Crystal & Space group & System & Method & Remark & Lattice thermal conductivity κ_L at 300 K for a boundary mean free path of 20 nm [W/m·K] & Lattice thermal conductivity κ_L at 300 K for a boundary mean free path of 100 nm [W/m·K] & Lattice thermal conductivity κ_L at 300 K for a boundary mean free path of 1000 nm [W/m·K] \\
\hline
4H-SiC & P63mc & Ta on Si's site, 4H polytype, quasi-cubic (k) Si site, charge +1, no free-carrier scattering, 1e20 defects/cm³, averaged over directions & HSE06 (partly with r2SCAN force constants) + T-matrix and Boltzmann transport & the same calculation in r2SCAN missed its lab check on dopants that give free carriers; the defect's scattering is probably a little low; from a small supercell, whose images affect the defect strongly & 25.9 & 53.6 & 80.4 \\